Relaxed structures from a DFT study of Zr substituting for Al at the Σ5 (310)[001] symmetric tilt grain boundary in θ-CuAl2

They can include metastable forms and reference structures, such as a clean host or a free molecule. Learned potentials proposed many of the starting structures, and made any amorphous part.

A periodic cell (Al63Cu32Zr), relaxed in r2SCAN:
96
Lattice="12.0028 0 0 0 12.0028 0 0 0 9.5995" pbc="T T T"
Al 2.142 0.927 0.003
Al 7.978 0.971 0.001
Al 5.107 2.051 0.006
Zr 0.502 3.488 0.006
Al 7.003 3.977 0
Al 3.953 5.026 0
Al 5.06 8.04 0
Al 11.071 8.088 0
Al 9.993 10.96 -0.001
Cu 0.05 0.043 1.211
Cu 3.056 2.98 1.201
Cu 9.065 3.037 1.212
Cu 6.013 6.007 1.2
Cu 11.998 6.038 1.2
Cu 3.022 8.998 1.199
Cu 9.013 9.025 1.208
Cu 6.043 11.997 1.207
Al 2.007 4.992 2.309
Al 4.01 0.971 2.401
Al 6.99 2.062 2.414
Al 5.086 3.963 2.4
Al 8.07 5.07 2.398
Al 3.932 6.918 2.398
Al 9.991 6.993 2.404
Al 0.98 8.067 2.4
Al 6.975 8.053 2.407
Al 5.067 9.962 2.404
Al 11.081 9.973 2.414
Al 8.043 11.027 2.434
Al 2.082 11.053 2.397
Al 1.017 2.075 2.492
Al 11.096 3.999 2.496
Al 9.924 0.905 2.551
Cu 0.041 0.025 3.603
Cu 6.011 0.006 3.604
Cu 3.07 3.021 3.606
Cu 9.042 3.027 3.603
Cu 6.024 6.014 3.6
Cu 0.035 6.052 3.606
Cu 3.03 9.007 3.599
Cu 9.025 8.996 3.605
Al 2.102 0.973 4.8
Al 8.05 0.979 4.799
Al 5.104 2.064 4.8
Al 11.12 2.104 4.798
Al 1.042 4.025 4.804
Al 7.001 3.979 4.8
Al 3.986 5.062 4.799
Al 9.99 5.09 4.801
Al 2.076 6.968 4.8
Al 8.072 6.954 4.803
Al 5.069 8.05 4.801
Al 11.085 8.085 4.801
Al 0.993 9.986 4.8
Al 6.976 9.96 4.797
Al 9.992 11.039 4.798
Al 3.967 11.06 4.799
Cu 0.041 0.024 5.995
Cu 6.012 0.005 5.992
Cu 3.069 3.021 5.998
Cu 9.042 3.03 5.995
Cu 6.022 6.013 6.002
Cu 0.038 6.052 5.997
Cu 3.03 9.008 6
Cu 9.025 8.997 5.993
Al 9.921 0.905 7.045
Al 1.014 2.077 7.109
Al 11.093 4.003 7.11
Al 4.009 0.967 7.197
Al 6.992 2.06 7.182
Al 5.088 3.963 7.201
Al 8.069 5.068 7.205
Al 3.937 6.921 7.203
Al 9.989 6.994 7.196
Al 6.978 8.048 7.195
Al 0.98 8.069 7.204
Al 5.069 9.96 7.195
Al 11.082 9.974 7.184
Al 8.042 11.029 7.161
Al 2.083 11.054 7.2
Al 2.004 4.992 7.298
Cu 0.053 0.045 8.385
Cu 3.06 2.979 8.401
Cu 9.064 3.034 8.386
Cu 6.013 6.006 8.402
Cu 11.996 6.042 8.401
Cu 3.024 8.997 8.4
Cu 9.016 9.026 8.39
Cu 6.042 11.999 8.39
Al 10.536 1.516 9.598
Al 9.944 5.13 9.595
Al 2.039 6.935 9.598
Al 8.039 6.996 9.598
Al 0.991 9.986 9.597
Al 6.971 9.954 9.598
Al 4.011 11.027 9.598

A periodic cell (Al111Cu56Zr), relaxed in r2SCAN with the first 28 atoms held:
168
Lattice="9.5995 0 0 -2.3999 9.4891 0 0 0 26.7024" pbc="T T T"
Cu 1.197 1.057 0
Cu 3.603 1.057 0
Cu 5.996 1.057 0
Cu 8.403 1.057 0
Al 0 3.394 0
Al 4.8 3.394 0
Al 2.4 5.23 0
Al 7.2 5.23 0
Al 0 6.384 0
Al 4.8 6.384 0
Al 2.4 8.301 0
Al 7.2 8.301 0
Al 0 8.804 1.514
Al 4.8 8.804 1.514
Al 2.4 2.554 1.641
Al 7.2 2.554 1.641
Cu -1.173 4.744 1.987
Cu 1.174 4.744 1.987
Cu 3.627 4.744 1.987
Cu 5.973 4.744 1.987
Cu -1.173 4.744 24.716
Cu 1.174 4.744 24.716
Cu 3.627 4.744 24.716
Cu 5.973 4.744 24.716
Al 2.4 2.554 25.062
Al 7.2 2.554 25.062
Al 0 8.804 25.188
Al 4.8 8.804 25.188
Al 0 0.734 2.243
Al 4.8 0.731 2.243
Al 2.398 6.949 2.273
Al 7.198 6.949 2.273
Al -0.004 3.116 3.521
Al 4.792 3.116 3.522
Al -0.002 6.308 3.608
Al 4.797 6.308 3.611
Cu -1.2 8.565 3.783
Cu 1.193 8.568 3.786
Cu 3.599 8.568 3.791
Cu 5.99 8.57 3.789
Al 2.394 1.313 4.083
Al 7.197 1.314 4.075
Al 2.394 4.498 4.216
Al 7.197 4.496 4.214
Al 2.389 6.939 5.368
Al 7.179 6.935 5.366
Al -0.009 0.594 5.464
Al 4.791 0.603 5.462
Cu 1.19 2.834 5.743
Cu 3.587 2.839 5.744
Cu 5.99 2.837 5.735
Cu 8.385 2.828 5.738
Al -0.016 5.073 5.99
Al 4.778 5.086 5.997
Al -0.015 8.287 6.038
Al 4.785 8.307 6.058
Al 2.382 1.193 7.29
Al 7.176 1.214 7.318
Al 7.181 4.411 7.345
Al 2.378 4.407 7.369
Cu -1.223 6.652 7.592
Cu 1.174 6.654 7.59
Cu 3.573 6.668 7.603
Cu 5.973 6.659 7.606
Al 2.38 8.902 7.88
Al 7.165 8.893 7.887
Al -0.017 2.557 7.974
Al 4.776 2.562 7.974
Al -0.024 5.005 9.125
Al 4.761 5.012 9.127
Al -0.027 8.19 9.232
Al 4.763 8.209 9.249
Cu 1.169 0.917 9.534
Cu 3.574 0.926 9.537
Cu 5.968 0.963 9.592
Cu 8.366 0.955 9.59
Al 7.168 3.207 9.744
Al 2.371 3.173 9.78
Al 2.364 6.392 9.804
Al 7.176 6.389 9.8
Al 0.004 2.567 11.111
Al 4.737 2.575 11.14
Al 2.374 8.738 11.079
Al 7.155 8.742 11.087
Cu 1.185 4.783 11.34
Cu 3.543 4.791 11.333
Cu 5.998 4.781 11.337
Cu 8.332 4.765 11.342
Al -0.042 6.959 11.649
Al 4.773 6.989 11.682
Al 2.371 0.521 11.766
Al 7.16 0.75 11.86
Al 7.152 6.111 13.35
Al 4.7 1.122 13.355
Al 0.027 1.154 13.354
Zr 2.382 2.97 13.355
Al 7.14 3.198 13.354
Al -0.062 4.383 13.354
Al 4.785 4.478 13.353
Al 2.363 6.064 13.35
Cu 1.179 8.329 13.353
Cu -1.255 8.359 13.351
Cu 3.558 8.446 13.354
Cu 5.964 8.486 13.351
Al 7.161 0.751 14.845
Al 2.366 0.517 14.938
Al 4.773 6.992 15.024
Al -0.046 6.958 15.056
Cu 1.184 4.785 15.364
Cu 3.542 4.795 15.373
Cu 5.995 4.786 15.371
Cu 8.329 4.771 15.362
Al -0.002 2.571 15.593
Al 4.737 2.579 15.568
Al 2.372 8.74 15.629
Al 7.148 8.748 15.616
Al 2.366 3.175 16.928
Al 2.36 6.391 16.902
Al 7.176 6.393 16.905
Al 7.162 3.209 16.964
Cu 5.965 0.965 17.112
Cu 8.363 0.958 17.116
Cu 1.166 0.918 17.166
Cu 3.571 0.929 17.168
Al -0.025 8.193 17.474
Al 4.766 8.216 17.46
Al -0.027 5.009 17.579
Al 4.76 5.013 17.581
Al -0.017 2.56 18.727
Al 4.775 2.563 18.73
Al 2.375 8.904 18.826
Al 7.163 8.895 18.818
Cu -1.223 6.654 19.113
Cu 1.174 6.655 19.116
Cu 3.573 6.671 19.103
Cu 5.972 6.662 19.099
Al 2.383 4.41 19.336
Al 2.38 1.191 19.415
Al 7.173 1.215 19.388
Al 7.18 4.414 19.359
Al 4.787 8.309 20.648
Al -0.02 5.075 20.717
Al 4.777 5.088 20.709
Al -0.014 8.289 20.663
Cu 1.19 2.835 20.959
Cu 3.586 2.839 20.96
Cu 5.99 2.84 20.968
Cu 8.386 2.828 20.964
Al -0.007 0.595 21.238
Al 4.791 0.606 21.241
Al 2.387 6.941 21.337
Al 7.177 6.934 21.338
Al 2.396 4.498 22.486
Al 7.198 4.495 22.491
Al 2.39 1.312 22.619
Al 7.193 1.314 22.626
Cu -1.2 8.565 22.918
Cu 1.192 8.569 22.919
Cu 3.599 8.569 22.911
Cu 5.99 8.57 22.917
Al -0.001 6.307 23.094
Al 4.799 6.31 23.093
Al -0.003 3.121 23.18
Al 4.794 3.12 23.181
Al 2.399 6.948 24.43
Al 7.196 6.947 24.43
Al 0 0.735 24.458
Al 4.801 0.731 24.459

A periodic cell (Al111Cu56Zr), relaxed in r2SCAN with the first 28 atoms held:
168
Lattice="9.5995 0 0 -2.3999 9.4891 0 0 0 26.7024" pbc="T T T"
Cu 1.197 1.057 0
Cu 3.603 1.057 0
Cu 5.996 1.057 0
Cu 8.403 1.057 0
Al 0 3.394 0
Al 4.8 3.394 0
Al 2.4 5.23 0
Al 7.2 5.23 0
Al 0 6.384 0
Al 4.8 6.384 0
Al 2.4 8.301 0
Al 7.2 8.301 0
Al 0 8.804 1.514
Al 4.8 8.804 1.514
Al 2.4 2.554 1.641
Al 7.2 2.554 1.641
Cu -1.173 4.744 1.987
Cu 1.174 4.744 1.987
Cu 3.627 4.744 1.987
Cu 5.973 4.744 1.987
Cu -1.173 4.744 24.716
Cu 1.174 4.744 24.716
Cu 3.627 4.744 24.716
Cu 5.973 4.744 24.716
Al 2.4 2.554 25.062
Al 7.2 2.554 25.062
Al 0 8.804 25.188
Al 4.8 8.804 25.188
Al 0.001 0.727 2.242
Al 4.799 0.727 2.242
Al 2.399 6.949 2.272
Al 7.199 6.947 2.271
Al -0.01 3.113 3.508
Al 4.801 3.112 3.507
Al -0.004 6.304 3.614
Al 4.8 6.304 3.615
Cu -1.198 8.557 3.784
Cu 1.194 8.562 3.785
Cu 3.6 8.562 3.787
Cu 5.993 8.56 3.789
Al 2.397 1.305 4.066
Al 7.2 1.304 4.077
Al 2.395 4.506 4.203
Al 7.199 4.505 4.212
Al -0.004 0.599 5.449
Al 4.793 0.602 5.45
Al 2.387 6.939 5.38
Al 7.187 6.929 5.386
Cu 1.192 2.842 5.7
Cu 3.593 2.843 5.704
Cu 5.994 2.841 5.727
Cu 8.39 2.838 5.728
Al -0.019 5.084 6.004
Al 4.791 5.088 6.008
Al -0.017 8.278 6.049
Al 4.789 8.267 6.048
Al 2.382 1.207 7.247
Al 7.187 1.188 7.254
Al 2.382 4.434 7.294
Al 7.186 4.401 7.375
Cu 5.984 6.649 7.64
Cu -1.222 6.653 7.636
Cu 1.174 6.661 7.619
Cu 3.577 6.66 7.622
Al 4.788 2.547 7.931
Al -0.016 2.561 7.934
Al 2.374 8.887 7.865
Al 7.186 8.885 7.868
Al -0.037 5.007 9.143
Al 4.786 5 9.145
Al -0.025 8.202 9.289
Al 4.778 8.156 9.294
Cu 1.183 0.948 9.488
Cu 3.572 0.942 9.486
Cu 5.993 0.895 9.499
Cu 8.365 0.902 9.499
Al 2.375 3.21 9.634
Al 7.175 3.186 9.734
Al 2.367 6.432 9.856
Al 7.181 6.409 9.9
Al -0.107 2.517 10.995
Al 4.858 2.507 10.988
Al 2.24 8.882 11.139
Al 7.303 8.883 11.129
Cu 1.199 4.734 11.317
Cu 3.538 4.714 11.316
Cu 5.992 4.713 11.433
Cu 8.357 4.73 11.422
Al -0.013 6.939 11.742
Al 4.763 6.891 11.721
Al 7.174 0.602 11.785
Zr 2.381 1.534 12.072
Al 7.174 3.132 13.292
Al 0.145 4.021 13.331
Al 4.577 3.973 13.327
Al 2.363 6.051 13.34
Al 7.178 6.122 13.334
Cu 5.974 8.396 13.334
Cu -1.23 8.468 13.34
Al -0.154 1.17 13.404
Al 4.913 1.15 13.404
Cu 3.569 8.373 13.351
Cu 1.18 8.451 13.357
Al 2.35 3 14.372
Al 7.176 0.594 14.913
Al 2.374 0.431 14.959
Al -0.066 6.947 14.981
Al 4.806 6.94 15.002
Cu 5.992 4.719 15.244
Cu 8.334 4.73 15.252
Cu 1.158 4.838 15.414
Cu 3.575 4.827 15.409
Al 2.39 8.724 15.634
Al 7.151 8.711 15.627
Al -0.085 2.576 15.747
Al 4.813 2.564 15.742
Al 7.173 6.332 16.868
Al 2.369 6.393 16.936
Al 7.163 3.213 16.976
Al 2.366 3.213 17.096
Cu 1.169 0.911 17.158
Cu 3.569 0.919 17.164
Cu 5.982 0.92 17.183
Cu 8.357 0.914 17.181
Al -0.028 8.166 17.442
Al 4.771 8.176 17.453
Al -0.05 4.998 17.589
Al 4.786 5.008 17.582
Al -0.024 2.546 18.751
Al 4.783 2.553 18.752
Al 2.368 8.886 18.834
Al 7.173 8.876 18.83
Cu -1.223 6.647 19.096
Cu 5.978 6.649 19.092
Cu 1.169 6.657 19.129
Cu 3.578 6.668 19.125
Al 7.18 4.401 19.348
Al 2.379 1.195 19.422
Al 7.176 1.194 19.432
Al 2.384 4.444 19.426
Al -0.031 5.071 20.72
Al 4.793 5.077 20.712
Al -0.018 8.288 20.662
Al 4.793 8.288 20.661
Cu 1.188 2.827 20.979
Cu 3.589 2.827 20.978
Cu 5.992 2.836 20.98
Cu 8.385 2.827 20.977
Al -0.006 0.59 21.244
Al 4.792 0.601 21.251
Al 2.383 6.937 21.346
Al 7.184 6.931 21.334
Al 2.396 4.49 22.497
Al 7.198 4.495 22.497
Al 2.391 1.306 22.634
Al 7.194 1.305 22.632
Cu -1.199 8.56 22.917
Cu 1.193 8.563 22.921
Cu 3.6 8.562 22.917
Cu 5.991 8.563 22.921
Al -0.002 6.305 23.097
Al 4.801 6.304 23.09
Al -0.008 3.115 23.191
Al 4.798 3.113 23.191
Al 2.398 6.948 24.435
Al 7.197 6.947 24.434
Al 0 0.728 24.459
Al 4.8 0.729 24.46

A periodic cell (Al111Cu56Zr), relaxed in r2SCAN with the first 28 atoms held:
168
Lattice="9.5995 0 0 -2.3999 9.4891 0 0 0 26.7024" pbc="T T T"
Cu 1.197 1.057 0
Cu 3.603 1.057 0
Cu 5.996 1.057 0
Cu 8.403 1.057 0
Al 0 3.394 0
Al 4.8 3.394 0
Al 2.4 5.23 0
Al 7.2 5.23 0
Al 0 6.384 0
Al 4.8 6.384 0
Al 2.4 8.301 0
Al 7.2 8.301 0
Al 0 8.804 1.514
Al 4.8 8.804 1.514
Al 2.4 2.554 1.641
Al 7.2 2.554 1.641
Cu -1.173 4.744 1.987
Cu 1.174 4.744 1.987
Cu 3.627 4.744 1.987
Cu 5.973 4.744 1.987
Cu -1.173 4.744 24.716
Cu 1.174 4.744 24.716
Cu 3.627 4.744 24.716
Cu 5.973 4.744 24.716
Al 2.4 2.554 25.062
Al 7.2 2.554 25.062
Al 0 8.804 25.188
Al 4.8 8.804 25.188
Al 0 0.737 2.244
Al 4.801 0.738 2.245
Al 7.201 6.95 2.276
Al 2.398 6.951 2.274
Al -0.005 3.121 3.522
Al 4.794 3.122 3.519
Al -0.001 6.31 3.615
Al 4.797 6.309 3.617
Cu -1.198 8.571 3.786
Cu 1.192 8.572 3.786
Cu 3.6 8.57 3.784
Cu 5.993 8.571 3.786
Al 2.396 1.316 4.081
Al 7.198 1.314 4.078
Al 2.395 4.513 4.218
Al 7.197 4.505 4.213
Al 7.185 6.943 5.368
Al 2.383 6.951 5.38
Al -0.005 0.607 5.46
Al 4.793 0.608 5.457
Cu 1.193 2.845 5.732
Cu 3.589 2.843 5.731
Cu 5.992 2.842 5.729
Cu 8.389 2.841 5.733
Al -0.014 5.089 6.003
Al 4.783 5.09 6.001
Al -0.017 8.3 6.048
Al 4.789 8.306 6.04
Al 2.377 1.211 7.291
Al 7.186 1.209 7.294
Al 2.384 4.43 7.338
Al 7.183 4.429 7.333
Cu -1.223 6.673 7.605
Cu 1.175 6.674 7.624
Cu 3.576 6.684 7.616
Cu 5.977 6.679 7.601
Al 2.369 8.913 7.883
Al 7.181 8.909 7.889
Al -0.016 2.552 7.97
Al 4.782 2.56 7.967
Al -0.023 4.995 9.132
Al 4.767 5.01 9.105
Al -0.022 8.182 9.287
Al 4.766 8.211 9.253
Cu 3.563 0.932 9.549
Cu 1.182 0.92 9.577
Cu 5.978 0.945 9.551
Cu 8.365 0.935 9.575
Al 2.376 3.188 9.701
Al 7.166 3.203 9.699
Al 7.188 6.38 9.807
Al 2.353 6.435 9.851
Al 4.762 2.579 11.05
Al -0.03 2.514 11.088
Al 7.166 8.742 11.101
Al 2.368 8.833 11.165
Cu 3.539 4.787 11.296
Cu 5.992 4.796 11.305
Cu 1.204 4.697 11.363
Cu 8.332 4.702 11.366
Al -0.027 6.878 11.711
Al 4.758 6.945 11.684
Al 2.383 0.666 11.871
Al 7.156 0.662 11.866
Al -0.029 1.105 13.343
Al -0.035 4.232 13.348
Al 4.764 4.333 13.314
Al 2.372 6.045 13.339
Al 7.158 6.052 13.335
Cu -1.24 8.357 13.342
Cu 5.973 8.372 13.342
Al 2.363 3.091 13.386
Al 7.169 3.088 13.39
Cu 1.163 8.343 13.362
Cu 3.565 8.357 13.362
Zr 4.764 1.383 13.646
Al 2.277 0.57 14.895
Al 7.257 0.581 14.896
Al -0.042 6.862 14.993
Al 4.768 6.894 14.98
Cu 1.184 4.672 15.347
Cu 3.518 4.73 15.336
Cu 6.007 4.746 15.338
Cu 8.342 4.685 15.341
Al -0.035 2.467 15.602
Al 2.36 8.654 15.616
Al 7.166 8.696 15.616
Al 4.769 2.78 16.096
Al 2.336 6.324 16.894
Al 7.195 6.348 16.885
Cu 3.556 0.899 17.099
Cu 5.977 0.894 17.1
Al 2.267 3.178 17.051
Al 7.266 3.186 17.053
Cu 1.169 0.889 17.164
Cu 8.367 0.889 17.166
Al -0.033 8.15 17.429
Al 4.771 8.15 17.426
Al -0.034 4.972 17.588
Al 4.762 5.021 17.591
Al -0.025 2.514 18.765
Al 4.784 2.507 18.782
Al 2.367 8.863 18.778
Al 7.168 8.867 18.826
Cu 1.164 6.65 19.104
Cu 3.568 6.637 19.09
Cu 5.973 6.631 19.089
Cu -1.225 6.652 19.107
Al 2.368 1.18 19.413
Al 7.183 1.166 19.418
Al 2.356 4.409 19.397
Al 7.2 4.407 19.396
Al -0.021 5.061 20.711
Al 4.775 5.066 20.716
Al -0.018 8.278 20.657
Al 4.785 8.262 20.655
Cu 1.184 2.815 20.996
Cu 3.582 2.812 20.963
Cu 5.989 2.814 20.967
Cu 8.389 2.807 20.994
Al -0.007 0.575 21.246
Al 4.791 0.572 21.217
Al 2.378 6.915 21.331
Al 7.181 6.921 21.337
Al 2.394 4.484 22.493
Al 7.194 4.484 22.491
Al 2.395 1.292 22.627
Al 7.186 1.289 22.63
Cu -1.199 8.552 22.92
Cu 1.191 8.559 22.911
Cu 3.597 8.552 22.906
Cu 5.991 8.551 22.919
Al 0 6.298 23.084
Al 4.799 6.297 23.083
Al -0.007 3.105 23.202
Al 4.792 3.111 23.184
Al 2.399 6.946 24.431
Al 7.197 6.944 24.436
Al 0 0.717 24.464
Al 4.802 0.723 24.455

A periodic cell (Al111Cu56Zr), relaxed in r2SCAN with the first 28 atoms held:
168
Lattice="9.5995 0 0 -2.3999 9.4891 0 0 0 26.7024" pbc="T T T"
Cu 1.197 1.057 0
Cu 3.603 1.057 0
Cu 5.996 1.057 0
Cu 8.403 1.057 0
Al 0 3.394 0
Al 4.8 3.394 0
Al 2.4 5.23 0
Al 7.2 5.23 0
Al 0 6.384 0
Al 4.8 6.384 0
Al 2.4 8.301 0
Al 7.2 8.301 0
Al 0 8.804 1.514
Al 4.8 8.804 1.514
Al 2.4 2.554 1.641
Al 7.2 2.554 1.641
Cu -1.173 4.744 1.987
Cu 1.174 4.744 1.987
Cu 3.627 4.744 1.987
Cu 5.973 4.744 1.987
Cu -1.173 4.744 24.716
Cu 1.174 4.744 24.716
Cu 3.627 4.744 24.716
Cu 5.973 4.744 24.716
Al 2.4 2.554 25.062
Al 7.2 2.554 25.062
Al 0 8.804 25.188
Al 4.8 8.804 25.188
Al 0 0.728 2.246
Al 4.802 0.731 2.244
Al 2.402 6.942 2.275
Al 7.196 6.94 2.272
Al -0.007 3.113 3.513
Al 4.794 3.109 3.514
Al -0.001 6.291 3.622
Al 4.798 6.288 3.628
Cu -1.196 8.552 3.776
Cu 1.187 8.556 3.772
Cu 3.598 8.553 3.79
Cu 5.995 8.553 3.793
Al 2.393 1.301 4.074
Al 7.195 1.306 4.067
Al 2.392 4.497 4.212
Al 7.195 4.479 4.213
Al 0.012 0.604 5.427
Al 4.771 0.602 5.42
Al 2.368 6.931 5.376
Al 7.201 6.912 5.375
Cu 1.189 2.84 5.729
Cu 3.578 2.833 5.726
Cu 5.985 2.817 5.737
Cu 8.393 2.821 5.742
Al -0.021 5.073 6.017
Al 4.783 5.052 6.021
Al -0.019 8.255 6.037
Al 4.788 8.26 5.999
Al 2.378 1.199 7.289
Al 7.179 1.238 7.274
Al 2.379 4.383 7.36
Al 7.181 4.381 7.365
Cu -1.222 6.63 7.639
Cu 1.173 6.628 7.637
Cu 3.561 6.618 7.62
Cu 5.988 6.617 7.625
Al 2.258 8.902 7.801
Al 7.293 8.908 7.802
Al 4.765 2.515 7.967
Al -0.008 2.552 7.982
Al 4.773 8.44 8.701
Al 4.771 4.92 9.126
Al -0.03 4.964 9.176
Al -0.03 8.133 9.324
Cu 1.18 0.89 9.563
Cu 3.568 0.881 9.558
Cu 5.959 0.882 9.572
Cu 8.374 0.893 9.575
Al 2.362 3.123 9.746
Al 7.178 3.125 9.756
Al 2.304 6.337 9.868
Al 7.242 6.347 9.871
Al -0.035 2.474 11.074
Al 4.775 2.487 11.133
Al 2.296 8.735 11.132
Al 7.24 8.748 11.14
Zr 4.771 7.17 11.217
Cu 3.522 4.653 11.322
Cu 6.014 4.658 11.323
Cu 1.182 4.676 11.416
Cu 8.357 4.683 11.416
Al -0.031 6.895 11.751
Al 2.381 0.687 11.852
Al 7.163 0.725 11.878
Al 4.769 4.806 13.309
Al 2.352 6.145 13.282
Al 7.18 6.156 13.287
Al -0.015 1.2 13.409
Al 4.754 1.166 13.396
Al 2.57 3.162 13.362
Al 6.967 3.178 13.367
Al -0.036 3.987 13.377
Cu 1.165 8.426 13.386
Cu -1.226 8.453 13.392
Cu 3.562 8.47 13.378
Cu 5.975 8.498 13.383
Al 2.386 0.707 14.893
Al 7.154 0.738 14.887
Al -0.028 6.95 15.02
Al 4.771 7.008 15.012
Cu 1.188 4.768 15.302
Cu 3.54 4.769 15.343
Cu 5.996 4.784 15.35
Cu 8.344 4.78 15.305
Al 4.773 2.589 15.586
Al 2.376 8.784 15.619
Al 7.162 8.789 15.623
Al -0.031 2.572 15.694
Al 2.366 6.378 16.871
Al 7.179 6.388 16.881
Al 2.378 3.21 16.954
Al 7.159 3.221 16.966
Cu 1.183 0.949 17.152
Cu 3.575 0.953 17.151
Cu 5.971 0.957 17.156
Cu 8.363 0.957 17.159
Al -0.022 8.209 17.448
Al 4.774 8.221 17.465
Al -0.031 5.011 17.56
Al 4.773 5.009 17.571
Al -0.014 2.579 18.737
Al 4.785 2.578 18.735
Al 2.369 8.916 18.832
Al 7.178 8.914 18.825
Cu -1.219 6.677 19.092
Cu 1.178 6.67 19.09
Cu 3.576 6.677 19.089
Cu 5.975 6.676 19.091
Al 2.384 4.423 19.347
Al 2.386 1.213 19.412
Al 7.178 1.219 19.414
Al 7.184 4.43 19.353
Al -0.015 5.092 20.698
Al 4.782 5.093 20.698
Al -0.01 8.304 20.655
Al 4.787 8.305 20.653
Cu 1.194 2.849 20.968
Cu 3.59 2.845 20.968
Cu 5.993 2.849 20.972
Cu 8.389 2.844 20.967
Al -0.001 0.61 21.245
Al 4.793 0.61 21.251
Al 2.386 6.947 21.326
Al 7.187 6.948 21.326
Al 2.398 4.509 22.488
Al 7.199 4.507 22.489
Al 2.396 1.314 22.622
Al 7.194 1.315 22.622
Cu -1.197 8.57 22.914
Cu 1.194 8.569 22.919
Cu 3.603 8.568 22.916
Cu 5.993 8.572 22.915
Al -0.001 6.308 23.085
Al 4.8 6.308 23.086
Al 0 3.122 23.182
Al 4.795 3.121 23.184
Al 2.397 6.947 24.429
Al 7.199 6.95 24.426
Al 0.003 0.733 24.456
Al 4.8 0.734 24.456

A periodic cell (Al111Cu56Zr), relaxed in r2SCAN with the first 28 atoms held:
168
Lattice="9.5995 0 0 -2.3999 9.4891 0 0 0 26.7024" pbc="T T T"
Cu 1.197 1.057 0
Cu 3.603 1.057 0
Cu 5.996 1.057 0
Cu 8.403 1.057 0
Al 0 3.394 0
Al 4.8 3.394 0
Al 2.4 5.23 0
Al 7.2 5.23 0
Al 0 6.384 0
Al 4.8 6.384 0
Al 2.4 8.301 0
Al 7.2 8.301 0
Al 0 8.804 1.514
Al 4.8 8.804 1.514
Al 2.4 2.554 1.641
Al 7.2 2.554 1.641
Cu -1.173 4.744 1.987
Cu 1.174 4.744 1.987
Cu 3.627 4.744 1.987
Cu 5.973 4.744 1.987
Cu -1.173 4.744 24.716
Cu 1.174 4.744 24.716
Cu 3.627 4.744 24.716
Cu 5.973 4.744 24.716
Al 2.4 2.554 25.062
Al 7.2 2.554 25.062
Al 0 8.804 25.188
Al 4.8 8.804 25.188
Al 0 0.727 2.245
Al 4.799 0.727 2.245
Al 2.401 6.946 2.273
Al 7.196 6.947 2.273
Al -0.004 3.116 3.513
Al 4.795 3.114 3.515
Al -0.002 6.303 3.615
Al 4.796 6.299 3.621
Cu -1.201 8.561 3.787
Cu 1.193 8.559 3.79
Cu 3.602 8.558 3.794
Cu 5.991 8.563 3.792
Al 2.398 1.305 4.073
Al 7.196 1.308 4.077
Al 2.397 4.499 4.216
Al 7.197 4.499 4.214
Al 2.388 6.935 5.391
Al 7.186 6.934 5.377
Al -0.004 0.594 5.461
Al 4.791 0.592 5.464
Cu 1.192 2.831 5.723
Cu 3.59 2.825 5.73
Cu 5.992 2.829 5.731
Cu 8.392 2.831 5.729
Al -0.012 5.081 5.999
Al 4.783 5.079 6.006
Al -0.008 8.281 6.047
Al 4.785 8.29 6.058
Al 2.384 1.194 7.288
Al 7.179 1.201 7.297
Al 2.383 4.415 7.332
Al 7.184 4.424 7.326
Cu -1.218 6.664 7.601
Cu 1.18 6.658 7.636
Cu 3.577 6.661 7.641
Cu 5.976 6.662 7.608
Al 2.381 8.891 7.888
Al 7.172 8.887 7.893
Al 4.785 2.537 7.962
Al -0.019 2.552 7.958
Al -0.039 4.993 9.11
Al 4.786 4.983 9.112
Al -0.043 8.166 9.293
Al 4.787 8.179 9.298
Cu 1.176 0.924 9.534
Cu 8.367 0.944 9.548
Cu 3.572 0.897 9.554
Cu 5.975 0.918 9.568
Al 2.373 3.168 9.694
Al 7.169 3.191 9.705
Al 7.174 6.403 9.823
Al 2.375 6.394 9.878
Al -0.036 2.559 11.048
Al 4.775 2.569 11.03
Al 7.167 8.794 11.106
Al 2.369 8.774 11.158
Cu 1.178 4.725 11.297
Cu 3.559 4.726 11.299
Cu 6.003 4.77 11.344
Cu 8.33 4.757 11.334
Al 4.782 6.979 11.745
Al 2.355 0.802 11.821
Al 7.185 0.821 11.84
Al -0.05 6.974 11.756
Al -0.021 1.285 13.355
Al 4.747 1.333 13.354
Al 2.34 3.186 13.361
Al 7.188 3.234 13.361
Al 4.753 4.377 13.355
Al -0.027 4.452 13.355
Zr 2.374 6.192 13.354
Al 7.157 6.176 13.351
Cu -1.251 8.532 13.354
Cu 5.975 8.534 13.354
Cu 1.134 8.631 13.353
Cu 3.599 8.636 13.352
Al 2.353 0.799 14.886
Al 7.183 0.819 14.868
Al -0.05 6.972 14.95
Al 4.784 6.979 14.964
Cu 1.177 4.726 15.412
Cu 3.558 4.728 15.411
Cu 6.001 4.772 15.365
Cu 8.327 4.761 15.372
Al 2.364 8.777 15.55
Al 7.164 8.797 15.602
Al -0.041 2.563 15.659
Al 4.774 2.57 15.673
Al 2.372 6.39 16.831
Al 7.169 6.403 16.884
Al 2.369 3.167 17.015
Al 7.165 3.192 17.003
Cu 5.972 0.919 17.136
Cu 1.173 0.925 17.168
Cu 3.568 0.9 17.152
Cu 8.364 0.946 17.161
Al -0.042 8.17 17.411
Al 4.788 8.183 17.411
Al -0.045 4.992 17.597
Al 4.783 4.986 17.599
Al 4.782 2.54 18.742
Al -0.021 2.553 18.746
Al 2.376 8.891 18.817
Al 7.169 8.89 18.815
Cu -1.221 6.667 19.104
Cu 1.176 6.658 19.069
Cu 3.573 6.663 19.067
Cu 5.973 6.664 19.1
Al 2.38 1.196 19.416
Al 7.177 1.2 19.41
Al 2.384 4.416 19.373
Al 7.182 4.426 19.379
Al 4.783 8.291 20.649
Al -0.017 5.08 20.705
Al 4.778 5.078 20.698
Al -0.011 8.283 20.657
Cu 1.189 2.833 20.98
Cu 3.587 2.824 20.975
Cu 5.989 2.83 20.972
Cu 8.388 2.831 20.976
Al -0.006 0.596 21.245
Al 4.793 0.593 21.239
Al 2.385 6.935 21.314
Al 7.182 6.933 21.329
Al 2.396 4.5 22.486
Al 7.196 4.5 22.488
Al 2.392 1.303 22.63
Al 7.19 1.306 22.625
Cu -1.2 8.56 22.916
Cu 1.193 8.559 22.914
Cu 3.602 8.557 22.909
Cu 5.991 8.563 22.916
Al 0.001 6.303 23.086
Al 4.799 6.299 23.08
Al -0.005 3.117 23.19
Al 4.795 3.115 23.187
Al 2.399 6.946 24.43
Al 7.198 6.945 24.429
Al 0.002 0.725 24.457
Al 4.8 0.722 24.457
